Crystal & Space group & observed & Theory & Remark & Magnetic moment per atom [μ_B/atom] \\
\hline
Ce$_3$Si$_6$N$_{11}$ & P4bm, #100 & - & r²SCAN & - & 0.15 \\
Sc$_{18}$Hf$_4$Zn$_{41}$ & P3, #143 & - & r²SCAN & - & 0.00 \\
NaCd$_{26}$Se$_{26}$At & F-43m, #216 & - & HSE & - & 0.00 \\
BaSiSe2S & Pnma & - & r²SCAN & - & 0.00 \\
Ca$_{13}$Pb$_2$Ti$_{15}$Tc$_2$O$_{48}$ & P1, #1 & - & r²SCAN & the magnetic order is undecided & 0.03 \\
LaBiMnO$_6$ & P-31c, #163 & - & r²SCAN & - & 0.00 \\
Sr$_6$Ga$_2$O$_8$(NH$_2$)F & C2, #5 & - & r²SCAN & - & 0.00 \\
SrAlSiN$_3$ & Cc, #9 & - & r2SCAN+rVV10 & - & 0.00 \\
CuTcO$_4$ & P6$_3$mc, #186 & - & r2SCAN+U+rVV10 & - & 0.00 \\
Mn$_2$CoAl & F-43m, #216 & saturation moment per atom = 0.5 μB (inverse Heusler) & r²SCAN & - & 0.49 \\
Zn$_4$(SH)S$_3$Cl & Pmn2$_1$, #31 & - & HSE06+D3 & - & 0.00 \\
CsZr$_{12}$Ge$_{12}$Sb$_8$Te$_4$ & Cmmm, #65 & - & r2SCAN+rVV10 & - & 0.00 \\
TiCo$_4$Ni$_5$ & Cmmm, #65 & - & r²SCAN & the magnetic order is undecided & 0.91 \\
K$_2$(NO$_2$)(NO$_3$) & Pmc2$_1$, #26 & - & r²SCAN & - & 0.00 \\
TiCuZn$_2$ & P4/mmm, #123 & - & r²SCAN & - & 0.00 \\
ZrTiCo$_2$ & Fm-3m, #225 & - & r²SCAN & - & 0.46 \\
Na6WN4 & P42/nmc & - & r²SCAN & - & 0.00 \\
SrAl$_2$ThO$_6$ & Cmcm, #63 & - & PBE0 & - & 0.00 \\
Sr$_{15}$AcBiHf$_{15}$O$_{48}$ & P1, #1 & - & r2SCAN0 & - & 0.00 \\
SbP8 & P-1 & - & r2SCAN+rVV10 & - & 0.00 \\
Li$_3$Ta$_6$W$_2$Ir$_8$Al$_5$Sn$_3$ & R3m, #160 & - & r²SCAN & - & 0.00 \\
Pt2Ge5 & C2/c & - & r²SCAN & - & 0.00 \\
BaSr$_2$AlO$_4$F & I4/mcm, #140 & - & r²SCAN & - & 0.00 \\
Ge$_2$TeS$_3$ & Cmm2, #35 & - & r2SCAN+rVV10 & - & 0.00 \\